{"formula": "Ba₂PdCuAl₆", "sg": "R-3m", "xc": "LDA", "remark": "doubtful: it includes the strain energy of another functional's geometry", "energy of formation [eV per atom]": -0.4}
{"formula": "YNbS₄", "sg": "P2/c", "case": "keeping the LaNbS₄ lattice", "xc": "HSE", "mean distance to the nearest neighbour [Å]": 2.478, "mean distance from the Y site to its 8 nearest neighbours [Å]": 2.936}
{"formula": "TlSeO₃F", "sg": "P2₁/m", "xc": "LDA", "volume [Å³ per atom]": 16}
{"formula": "LaInSe2", "sg": "P21/m", "xc": "HSE", "calculated band gap [eV]": 1.6}